First-principles data

Task: estimate the r2SCAN+rVV10 result for InLiSi$_2$As$_4$ [#7].
Answer: ρ 4.36 g/cm^3, energy relative to the most stable decomposition products 5 meV/atom and E$_{coh}$ 3.57 eV per atom

Task: estimate the DFT (r2SCAN) result for In$_2$Ca$_3$N$_4$ [#58].
Answer: ρ 4.86 g/cm^3 and E$_{coh}$ 4.00 eV per atom

Q: What does hybrid DFT (HSE06) give for Cd$_2$LaNaO$_4$ [#10]?
A: The magnetization M is 0.00 μB/atom.

Q: What does DFT (r2SCAN) give for orthorhombic Bi$_2$SiO$_5$ [#36]?
A: The electron density-of-states effective mass is 0.68 m₀, the effective electron mass m$_n$* in the direction of lowest mass is 0.37 m₀, the heaviest principal electron mass is 3.33 m₀, the CB to CB+1 separation ΔE at the CBM k-point is 1.08 eV, the density of states effective mass of holes m$_{dh}$ is 2.12 m₀ and the m$_h$* along the lightest direction is 0.74 m₀.